Computed values

CO14 (R-3m)
functional: rVV10
remark: doubtful: two programs disagree under rVV10
volume per atom: 12.5 Å³/atom

AmOI, 2D form
functional: r²SCAN
remark: doubtful
electron work function: 5.71 eV

MgMnF6 (Fm-3m), spins up-down-up-down
functional: optPBE-vdW
theoretical band-gap energy: 2.23 eV

SnZnSe<sub>2</sub> (P3m1)
functional: r²SCAN
remark: doubtful: it includes the strain energy of another functional's geometry
formation energy from the elements: -0.50 eV atom⁻¹

Pb<sub>3</sub>Cd<sub>2</sub>S<sub>5</sub> (I4/mmm)
functional: vdW-DF2
remark: doubtful: it includes the strain energy of another functional's geometry
formation energy from the elements: -0.63 eV atom⁻¹

IrCu<sub>11</sub> (C2/m)
functional: PET-OMat-S (machine-learned potential)
remark: without LO-TO splitting
highest-frequency Γ mode without LO–TO splitting: 249 cm-1

FeIr<sub>2</sub>Zn (P4/mmm)
functional: DFT-LDA
remark: not the ground state
theoretical band-gap energy: 0.00 eV

Ni<sub>9</sub>ZnSb<sub>2</sub> (P4/mmm)
functional: GGA-PBEsol
polycrystalline shear wave velocity: 2.971 km/s
elastic-constant Debye temperature T<sub>D</sub>: 433.2 K

Sb<sub>4</sub>N<sub>6</sub>S (Pnnm)
functional: GGA-PBEsol
volume per atom: 21.2 Å³/atom

SrMgPd<sub>2</sub>Si<sub>2</sub> (P-3m1)
functional: GGA-PBEsol
volume per atom: 19.0 Å³/atom

BaPdCuGa (R3m)
functional: SevenNet-0 (machine-learned potential)
formation energy from the elements: -0.49 eV atom⁻¹

Mg2SnSiAs4 (I-4), -1% biaxial strain in the (100) plane
functional: mTASK
median optical excitation energy: 5.476 eV